With HSE06+D3, we obtain for rhombohedral Bi2SeTe2 (R-3m) a calculated direct gap Eg^dir of 0.39 eV, a ρ_calc of 8.18 g/cc and an energy relative to competing phases of -12 meV/atom. In experiments on Bi2SeTe2 (R-3m), the band gap is 0.3 eV and the density is 8.08 g/cm³ (kawazulite, calculated from X-ray cell).
With r²SCAN, harmonic, we obtain for hexagonal GaInO7Zn4 (P63/mmc) a highest phonon frequency calculated with r2SCAN of 679 cm⁻¹, a softest cell-doubling zone-boundary phonon in r2SCAN (imaginary frequencies given as negative) of 14 cm⁻¹, a ratio of upper to lower edge energy of the lowest-energy phonon gap with the r2SCAN meta-GGA (taken as 1 if gapless) of 1, a r2SCAN rms vibrational amplitude of In per Cartesian direction at 0 K of 0.033 Å, a mean vibration frequency of indium atoms with the r²SCAN meta-GGA of 176 cm⁻¹ and an indium mean force constant ⟨F⟩ calculated with r2SCAN of 271 N/m.
With Boltzmann equation in r²SCAN, we obtain for rhombohedral O2PdRh (R-3m) a relative coherence contribution to the lattice thermal conductivity at 300 K (BTE, r2SCAN) of 0.08 % and a mean relative phonon linewidth at 300 K (BTE, r2SCAN) of 0.42 %.
Calculations on orthorhombic Ga2GeNa2S6 (Fdd2) with DD-r²SCANH with spin-orbit coupling yield a lowest direct band-to-band transition energy minus band gap in DD-r2SCANH of 0.00 eV.